Task: estimate the PET-OMAD-S (machine-learned potential) result for Mg$_4$Pd$_2$GaAl (P$\bar{6}$m2, No. 187).
Answer: bulk elastic modulus 78 GPa